DFT results

Crystal	Functional	Remark	Result
F-43m AlP(100) on I41/a SrWO4(001)	r2SCAN+rVV10	-	interface separation energy 1.55 J/m²; smallest cross-interface atomic separation 1.84 angstrom; interface dipole (ID) 1.49 eV
La<sub>0.6</sub>Ta<sub>0.4</sub>O<sub>1.16</sub>N<sub>0.5</sub> deposited on 4H-SiC	r2SCAN with hybrid band edges	a learned potential made the glass; this method failed a lab check: barrier for electrons	conduction band discontinuity ΔE<sub>c</sub> (positive if higher in La<sub>0.6</sub>Ta<sub>0.4</sub>O<sub>1.16</sub>N<sub>0.5</sub>) -0.074 eV
cubic LaSe (100)/rhombohedral ZnTiO<sub>3</sub> (0001)	r2SCAN+rVV10	-	smallest cross-interface atomic separation 2.30 angstrom; interface dipole (ID) -0.88 eV
cubic ErSb (100)/half-Heusler LiAlSi (110)	r2SCAN+rVV10	-	smallest cross-interface atomic separation 2.63 angstrom; interface dipole (ID) 0.25 eV
ScGa–CdTe (001) interface	r2SCAN with HSE06 band edges	this method failed its lab check	barrier height Φ<sub>Bn</sub> 0.63 eV; barrier height Φ<sub>Bp</sub> 0.61 eV
cubic VH<sub>2</sub> (111)/orthorhombic Sr<sub>2</sub>Sn (100)	r2SCAN+rVV10	this method failed a lab check: work of separation	interface separation energy 0.78 J/m²
cubic YSb (100)/rhombohedral NiBr<sub>2</sub> (0001)	r2SCAN+rVV10	this method failed a lab check: work of separation	interface separation energy 0.29 J/m²
trigonal Ti2O(0001)/rhombohedral RbLaS2(0001)	r2SCAN+rVV10 with HSE06 band edges	this method failed a lab check: a barrier's change between two metals on one substrate	barrier height Φ<sub>Bn</sub> 3.07 eV; barrier height Φ<sub>Bp</sub> 0.35 eV
1L-PtTeS/1L-CdPSe<sub>3</sub>	r2SCAN+rVV10 with HSE06 band edges	-	conduction band discontinuity ΔE<sub>c</sub> (positive if higher in PtTeS) -1.262 eV
tetragonal MnGa (001)/orthorhombic Y<sub>3</sub>Ge<sub>5</sub> (001)	r2SCAN+rVV10	-	interface separation energy 3.35 J/m²; smallest cross-interface atomic separation 2.53 angstrom
ZrO<sub>2</sub> (110) (polar orthorhombic hafnia structure) with a Sb (0001) overlayer	r2SCAN+rVV10	-	vertical distance across the interface 2.63 angstrom
C49 ZrSi<sub>2</sub> (021)/rhombohedral TlBiS<sub>2</sub> (0001)	r2SCAN+rVV10	this method failed a lab check: work of separation	interface separation energy 0.41 J/m²
bcc Ta (111)/cubic HfO<sub>2</sub> (111)	r2SCAN+rVV10	this method failed a lab check: work of separation	interface separation energy 2.06 J/m²
La<sub>2</sub>SiO<sub>5</sub> (−101) (X1 oxyorthosilicate structure) with an Ag (001) overlayer	r2SCAN+rVV10	this method failed a lab check: a work of adhesion's change between two substrates	work of interfacial separation per unit area 0.75 J/m²; adhesion work (no more than twice the surface energy of the metal) 0.75 J/m²; contact angle 115 °
C2/c Cu6Sn5(100) on R32 Ni3S2(01-12)	r2SCAN+rVV10	-	interface separation energy 1.79 J/m²; smallest cross-interface atomic separation 2.31 angstrom; contact potential difference -0.57 eV
Zr<sub>2</sub>Si–Si (111) interface, with Te segregated at the interface	r2SCAN meta-GGA	-	interface energy per unit area 0.82 J/m²
cubic YB<sub>6</sub> (110) on a trigonal CaMg<sub>2</sub>Sb<sub>2</sub> (0001) substrate	r2SCAN+rVV10 with HSE06 band edges	this method failed a lab check: a barrier's change between two metals on one substrate	barrier height Φ<sub>Bn</sub> 0.69 eV; barrier height Φ<sub>Bp</sub> 0.49 eV
tetragonal InGaAs<sub>2</sub> (001) [zincblende (100)]/tetragonal CdSnAs<sub>2</sub> (100) stack, coincidence cell 4	r2SCAN+rVV10	not checked against measurements	valence band discontinuity ΔE<sub>v</sub> (positive if higher in InGaAs<sub>2</sub>) 0.03 eV; conduction band discontinuity ΔE<sub>c</sub> (positive if higher in InGaAs<sub>2</sub>) 0.26 eV
cubic RbI (110)/monoclinic ZnAs<sub>2</sub> (100) stack	r2SCAN+rVV10 with HSE06 band edges	-	valence band discontinuity ΔE<sub>v</sub> (positive if higher in RbI) -2.52 eV; conduction band discontinuity ΔE<sub>c</sub> (positive if higher in RbI) 1.20 eV
Mg<sub>0.6</sub>B<sub>0.4</sub>O<sub>1.2</sub> deposited on GaN	r2SCAN with hybrid band edges	a learned potential made the glass	valence band discontinuity ΔE<sub>v</sub> (positive if higher in GaN) 1.809 eV
Cmcm Hf3AlN(001) on P-4m2 InGaAs2(112) [zincblende (110)]	r2SCAN+rVV10 with HSE06 band edges	this method failed a lab check: a barrier's change between two metals on one substrate	barrier height Φ<sub>Bn</sub> 0.09 eV; barrier height Φ<sub>Bp</sub> 0.47 eV
Ru(0001) on C-ended W2C(110) (ζ-Fe2N structure)	r2SCAN+rVV10	this method failed its lab check	work of interfacial separation per unit area 4.13 J/m²; adhesion work (no more than twice the surface energy of the metal) 4.13 J/m²; contact angle 74 °
R3m MoS2(0001) on F-43m AgI(111)B	r2SCAN+rVV10	-	interface separation energy 0.25 J/m²; smallest cross-interface atomic separation 2.59 angstrom; interface dipole (ID) -0.89 eV
La<sub>x</sub>Bi<sub>1−x</sub>GaO<sub>3</sub> (x = 0.5)/KNbO<sub>3</sub> interface, (001) orientation, at the in-plane lattice constant of KNbO<sub>3</sub>	a dielectric-dependent hybrid + SOC	-	valence band discontinuity ΔE<sub>v</sub> (positive if higher in La<sub>0.5</sub>Bi<sub>0.5</sub>GaO<sub>3</sub>) 0.507 eV; calculated E<sub>g</sub>(La<sub>0.5</sub>Bi<sub>0.5</sub>GaO<sub>3</sub>) 4.118 eV; calculated E<sub>g</sub>(KNbO<sub>3</sub>) 2.889 eV